{"formula": "α-cristobalite SiO2(101) with 4.9 single silanols per nm²", "case": "reaction O-H* + TiF4 → O-TiF3* + HF (first ligand exchange), 1.63 nm² cell", "xc": "rev-vdW-DF2//r²SCAN+rVV10", "remark": "r2SCAN+rVV10 missed its lab check on barriers", "intrinsic activation energy (adsorbed state to transition state) [eV]": 0.70, "energy of the transition state with respect to the infinitely separated reactants [eV]": -0.08, "reverse barrier height measured from the adsorbed product state [eV]": 0.51, "overall ΔE‡ including the desorption step (greatest rise from any state to any that follows it) [eV]": 0.84}
{"formula": "2×1-reconstructed Si₀.₅Ge₀.₅(100) surface, one F per dimer atom", "case": "etch step (*Ge)SiF3 + HF(g) → *GeH + SiF4(g) (HF breaking the last Si-Ge back bond; once the site has reacted with 2 F2), initial first coordination shell of one Si: F at 1.56, 1.59, 1.59 Å and Ge at 2.36 Å, in-plane cell area 1.22 nm²", "xc": "HSE06-D3(BJ)//r²SCAN+rVV10", "remark": "r2SCAN+rVV10 missed its lab check on barriers; a higher saddle may lie on the way; one random arrangement of the alloy; other bonds change too; the saddle covers only a later part of the step", "activation energy referenced to the starting configuration of the path [eV]": 1.54, "E_TS relative to the separated reactants [eV]": 0.50}
{"formula": "TiN(111) with a full monolayer of O at the next-layer N lattice sites and 1/3 ML H bonded to O", "case": "reaction O-H* + HfCp2Me2 → O-Hf(C5H5)2Me* + CH4 (HfCp2Me2 = bis(cyclopentadienyl)dimethylhafnium), cell footprint 0.93 nm²", "xc": "RPBE//r²SCAN+rVV10", "remark": "r2SCAN+rVV10 missed its lab check on barriers; a higher saddle may lie on the way", "barrier height measured from the adsorbed state [eV]": 0.81, "apparent activation energy relative to the separated reactants [eV]": 1.08}
{"formula": "Si(100)-(2×1) with NH₂-Si-Si-H dimers, all oriented the same way along the row", "case": "reaction N-H* + SiH2Cl2 → N-SiH2Cl* + HCl (first ligand exchange), cell cross-section 1.18 nm² parallel to the surface", "xc": "ωB97M-V//r²SCAN+rVV10 with a CCSD(T) cluster correction", "remark": "r2SCAN+rVV10 missed its lab check on barriers; a barrierless path may exist; a lower path may exist; the saddle covers only part of the step", "activation energy referenced to an intermediate [eV]": 0.24, "TS energy vs. separated reactants [eV]": -0.17, "E_a,overall incl. desorption (largest energy increase from any state to a later one) [eV]": 0.43}
{"formula": "Ru(0001) with a terrace O density of 8.9 per nm²", "case": "etch step *RuO + *O → RuO2(g) (the Ru is an adatom, and takes O from the terrace), simulation cell with a 1.01 nm² cross-section parallel to the surface", "xc": "r²SCAN+rVV10", "remark": "not checked against measurements", "activation energy [eV]": 0.52, "activation energy of the reverse reaction, measured from the adsorbed products [eV]": 0.81}
{"formula": "clean rutile TiO₂(110) surface", "case": "ligand transfer O* + SO2Cl2 → O-SO2Cl* + Cl*, which hands Cl to a top Ti atom (originally bonded to 5 O), simulation cell with a 1.15 nm² cross-section parallel to the surface", "xc": "ωB97M-V//r²SCAN+rVV10", "remark": "not checked against measurements; a higher saddle may lie on the way; sensitive to the slab's thickness; the barrier may be largely the molecule's release from another site", "barrier height measured from the adsorbed state [eV]": 2.16, "E_TS relative to the separated reactants [eV]": 1.06, "reverse activation barrier, E_a,rev [eV]": 3.59, "effective activation energy E_a,eff (largest uphill climb from any state to a later one) [eV]": 2.16}
{"formula": "clean W(110) surface", "case": "reaction Mo(NtBu)2(NMe2)2 → Mo(NtBu)2(NMe2)* + NMe2* (Mo(NtBu)2(NMe2)2 = bis(tert-butylimido)bis(dimethylamido)molybdenum), cell footprint 1.48 nm²", "xc": "RPBE//r²SCAN+rVV10", "remark": "r2SCAN+rVV10 missed its lab check on barriers; a higher saddle may lie on the way; the saddle may be that of another motion", "barrier height measured from the adsorbed state [eV]": -0.44, "apparent activation energy relative to the separated reactants [eV]": -0.97}
{"formula": "H-terminated GaN(0001) apart from the reaction site", "case": "reaction OH* + H* → H2O(g) (recombinative desorption) at two neighbouring top atoms (Ga-OH and Ga-H), fractional H surface coverage 0.75, slab supercell with 1.05 nm² surface area per side", "xc": "ωB97M-V//r²SCAN+rVV10", "remark": "r2SCAN+rVV10 missed its lab check on barriers", "activation energy [eV]": 1.86, "reverse reaction barrier relative to the adsorbed product state [eV]": 0.15, "E_a,overall incl. desorption (largest energy increase from any state to a later one) [eV]": 3.07}
{"formula": "amorphous Al₂O₃ with 7.2 OH/nm²", "case": "reaction SiH3Cl → SiH3* + Cl*, cell footprint 1.11 nm²", "xc": "r²SCAN+rVV10", "remark": "this method missed its lab check on barriers; a lower path may exist; includes a surface proton's move; one patch of a glass that a learned potential made; the slab has a lower form", "barrier height measured from the adsorbed state [eV]": 1.24}
{"formula": "amorphous Si₂N₂O with surface coverages of 1.7 nm⁻² for NH₂, 3.4 nm⁻² for OH and 3.4 nm⁻² for NH", "case": "reaction N-H* + Hf(NMe2)4 → N-Hf(NMe2)3* + HNMe2 (Hf(NMe2)4 = tetrakis(dimethylamido)hafnium), cell footprint 1.18 nm²", "xc": "optB88-vdW//r²SCAN+rVV10", "remark": "r2SCAN+rVV10 missed its lab check on barriers; crowded by its periodic images; its edge-sharing tetrahedra may be unusually reactive; one patch of a glass that a learned potential made; the adsorbed molecule has a nearly broken bond; the saddle may be that of another motion; the slab has a lower form", "barrier height measured from the adsorbed state [eV]": 0.24}
{"formula": "clean GaAs(001)-c(4×4)β", "case": "reaction Al(CH3)3(g) → Al(CH3)2* + CH3* (dissociative adsorption) at the two atoms of one dimer (bare As and bare As), the dimer is the middle one of its block, 1.28 nm² cell", "xc": "rev-vdW-DF2//r²SCAN+rVV10", "remark": "r2SCAN+rVV10 missed its lab check on barriers", "ΔE‡ (from the adsorbed state) [eV]": 1.45, "TS energy vs. separated reactants [eV]": 0.88, "barrier for the reverse reaction [eV]": 1.71, "maximum uphill energy along the reaction pathway, from any state to any later one [eV]": 1.45}
{"formula": "amorphous HfO₂ with 6.7 OH/nm²", "case": "reaction O-H* + Hf(NMe2)4 → O-Hf(NMe2)3* + HNMe2 (Hf(NMe2)4 = tetrakis(dimethylamido)hafnium), cell footprint 1.19 nm²", "xc": "ωB97M-V//r²SCAN+rVV10", "remark": "r2SCAN+rVV10 missed its lab check on barriers; a lower path may exist; includes a rearrangement of the surface; one patch of a glass that a learned potential made", "barrier height measured from the adsorbed state [eV]": 0.07}
{"formula": "amorphous phosphosilicate with a 1:8 phosphorus-to-silicon atom ratio (represented by Si₃₂P₄O₇₄)", "case": "reaction P-O + NH3 → P-NH2 + H-O of one molecule with one P-O bond, local environment of one typical 1.56 Å bond: 4 O around the attacked P, 1 P and 1 Si around the departing O, with a 143° bond angle at the latter", "xc": "PBE0-D3(BJ) on r²SCAN+rVV10 geometries", "remark": "barely checked against measurements; the glass is a bond-switching model; other bonds change too; probably about 0.2 eV too low, to judge by coupled cluster on molecules; the highest of 2 saddles; the H passes by way of another atom; includes the molecule's move from another atom, where it may react more easily; a higher saddle may lie on the way", "E_a (from the molecule's lowest state next to the bond) [eV]": 2.12}
{"formula": "adsorbate-free, TiO₂-terminated (001) slab of tetragonal SrTiO₃", "case": "etch step *TiF + HF(g) → *TiF-F + H (on 1 O) (HF splitting its H-F bond; once the site has reacted with 1 HF), simulation cell with a 1.21 nm² cross-section parallel to the surface", "xc": "ωB97M-V//r²SCAN+rVV10", "remark": "not checked against measurements; a barrierless path may exist; a higher saddle may lie on the way; a lower path may exist; a surface atom is also pulled from its site", "barrier height measured from the adsorbed state [eV]": 1.18, "E_TS relative to the separated reactants [eV]": 0.23, "reverse activation barrier, E_a,rev [eV]": 1.06}
{"formula": "β-Si₃N₄ (0001) surface with NH₂ and NH densities of 6.0 and 6.0 nm⁻², respectively", "case": "reaction N-MoCl4* + N2H4 → N-MoCl3(NHNH2)* + HCl (co-reactant's ligand exchange; following N-H* + MoCl5 → N-MoCl4* + HCl; the grafted Mo is bonded to one N of the surface; one surface proton has also moved), cell cross-section 1.50 nm² parallel to the surface", "xc": "ωB97M-V//r²SCAN+rVV10", "remark": "r2SCAN+rVV10 missed its lab check on barriers; a lower path may exist; the saddle may be that of another motion", "ΔE‡ (from the adsorbed state) [eV]": 1.21, "TS energy vs. separated reactants [eV]": 0.22, "backward barrier from an intermediate [eV]": 0.77, "E_a,overall incl. desorption (largest energy increase from any state to a later one) [eV]": 1.58}
{"formula": "clean Cu(111) surface", "case": "reaction HfCp(NMe2)3 → C11H22HfN3* + H* (by C-H scission; HfCp(NMe2)3 = (cyclopentadienyl)tris(dimethylamido)hafnium), cell footprint 0.88 nm²", "xc": "RPBE//r²SCAN+rVV10", "remark": "r2SCAN+rVV10 missed its lab check on barriers; crowded by its periodic images", "barrier height measured from the adsorbed state [eV]": -0.82}